Calculations on Zn2SiGeSe6 (space group R3) with optB86b-vdW (remark: doubtful: it includes the strain energy of another functional's geometry) yield a formation energy per atom of -0.30 eV/atom.
With HSE, we obtain for TiPS (space group P4/nmm) (remark: doubtful: it includes the strain energy of another functional's geometry) a formation energy per atom of -1.07 eV/atom.
Calculations on SrMg2AsBi (space group P3m1) with LDA (remark: doubtful: it includes the strain energy of another functional's geometry) yield a formation energy per atom of -0.79 eV/atom.
Calculations on Zn2Sb (space group P63/mmc) with MACE-MPA-0 (machine-learned potential) yield a formation energy per atom of 0.13 eV/atom.
With r²SCAN, we obtain for ordered SnS0.25Se0.75 (space group Pmmm) a formation energy per atom of -0.40 eV/atom.
With SevenNet-l3i5 (machine-learned potential), we obtain for CaCO3 (space group Ama2) a formation energy per atom of -2.25 eV/atom. In the lab, CaCO3 (marble (calcite), R-3c) shows a formation enthalpy of -1207 kJ/mol (298 K).
With LDA, we obtain for Zn3MgSeTe2S (space group Pm) a formation energy per atom of -0.63 eV/atom.
With r²SCAN+SOC, we obtain for Heusler SnPd2Ti (space group Fm-3m) a formation energy per atom of -0.61 eV/atom.